TlCrO2 in R-3m, #166
functional: DFT (r2SCAN)
magnetic moment: 0.7 μB/atom

K2NiMnO4 in I-4, #82
functional: DFT (r2SCAN)
magnetic moment: 0.1 μB/atom